Simulation summary

Calculations on a HfSSe (S-Hf-Se from the bottom) on SnS2 bilayer in AbC AbC stacking (anion positions in capital letters, lowest plane first, strained to remove the lattice mismatch) with optB86b-vdW (remark: not checked against measurements) yield a valence band maximum relative to the vacuum above of -5.875 eV and a conduction band minimum relative to the vacuum above of -5.394 eV.
Calculations on HfSSe on GaSe with the S plane at the interface (S-Hf-Se upward), AbbA BaC stacking (anion positions in capital letters, lowest plane first, strained to remove the lattice mismatch) with optB86b-vdW (remark: not checked against measurements) yield a valence band maximum relative to the vacuum above of -5.996 eV and a conduction band minimum relative to the vacuum above of -5.150 eV.